Computed values

With DFT-PBEsol, we obtain for W substituting for Hf in HfO2 in Pca21 (1 in 8) a total spin magnetic moment of the cell of 2 μ_B and a maximum spin magnetic moment on a single atom of 1.005 μ_B.
With TASK, we obtain for a neutral Br vacancy in a sheet of ScOBr (24-atom cell) a total spin magnetic moment of the cell of 1 μ_B and a maximum spin magnetic moment on a single atom of 0.224 μ_B.
With DFT-PBEsol, we obtain for a neutral copper monovacancy (next to 6 Cu and 8 Ti) in Ti4MoCu3 in P4/mmm (32-atom cell) (remark: doubtful) a total spin magnetic moment of the cell of 6.721 μ_B.
With DFT-r2SCAN, we obtain for a titanium-for-scandium substitution in rhombohedral ScCuO2 (1 in 13) a total spin magnetic moment of the cell of 1 μ_B.
Calculations on a neutral As vacancy in InAl3P3As in Cm (48-atom cell) with DFT-PBEsol yield a total spin magnetic moment of the cell of 1 μ_B and a maximum spin magnetic moment on a single atom of 0.075 μ_B.
With DFT-HSE06, we obtain for a platinum-for-aluminum substitution in NiAl2O4 in I41/amd (1 in 8) a total spin magnetic moment of the cell of 7 μ_B and a maximum spin magnetic moment on a single atom of 1.705 μ_B.
With PBEsol0, we obtain for a neutral cesium monovacancy in CsGaSe2 in C2/c (32-atom cell) (remark: doubtful) a total spin magnetic moment of the cell of 1 μ_B.
With DFT-r2SCAN, we obtain for a neutral bromine monovacancy (site 1 of 2) in Cs2AsBr5 in I4mm (32-atom cell) a total spin magnetic moment of the cell of 1 μ_B.